First-principles data

[PET-OMAD-S+D3(BJ) (machine-learned potential)] Sr₂SeI₂ (space group C2/m): atomic volume = 35 Å³/atom
[DFT-HSE06] LuScH2O2Se2 (space group Pm): atomic volume = 15 Å³/atom
[MACE-MPA-0 (machine-learned potential)] Hg₂Mg₃STe₄ (space group Cm): atomic volume = 34 Å³/atom
[DFT-r2SCAN] V₂FeNiSn₂ (space group I-42d): atomic volume = 16 Å³/atom
[GAM] LiSc₂Ni (space group P4/mmm): atomic volume = 19 Å³/atom
[DFT-PBEsol] KNaPuCl6 (space group Cm): atomic volume = 29 Å³/atom
[DFT-PBEsol] ScGaO₃ (space group R-3): atomic volume = 11 Å³/atom
[DFT-PBEsol] MgZrN2 (space group I41/amd): atomic volume = 11 Å³/atom